Computed values

As substituting for Te (site 1 of 2) in NbW3Se6Te2 [P3m1] (1 in 6) was studied in rev-vdW-DF2, where its density of states within about 0.4 eV of the Fermi level equals 0.419 states/eV per atom.
Within r²SCAN, Sc2SbAsO6 [Pm, No. 6] is found to have a volume of 14.7 Å³ per atom.
Within vdW-DF-C09, the (010) MoW4Ta2 surface [Cm, No. 8] (thickness t = 11.2 Å) is found to have a work function of 4.48 eV.
Within PBEsol, a slab model of the (110) surface of Zn4ScLa5 (around 8 angstroms thick, outermost zinc swapped out for mercury) is found to have a mean distance to the nearest neighbour of 3.154 Å and a height between the outermost atoms of 5.522 Å.
SnSi4Ge4C [Cm, No. 8] was studied in r²SCAN, where its density equals 4.446 g/cm³, its mean distance to the nearest neighbour equals 2.241 Å, its lattice constant a equals 20.04 Å, its lattice constant b equals 3.801 Å, its lattice constant c equals 5.425 Å and its β of the conventional cell equals 105.3 °.
Within vdW-DF2, Ag-site Ca (Ca_Ag) in Cu2AgPS4 [Pmn21, No. 31] (1 of 4 replaced) (remark: doubtful: it includes the strain energy of another functional's geometry) is found to have a substitution energy of -2.94 eV.
A neutral Zr vacancy (V_Zr) (site 3 of 3) in Zr5CN4 [Immm, No. 71] (30-atom host supercell, chemical potentials taken from the elemental phases) was studied in HSE06 (remark: doubtful: it includes the strain energy of another functional's geometry), where its formation energy equals 4.50 eV.
Within r²SCAN, the (010) surface of HfTi7N4 [Imm2] (10.4 Å film) is found to have a density of states within about 0.2 eV of the Fermi level of 0.681 states/eV per atom.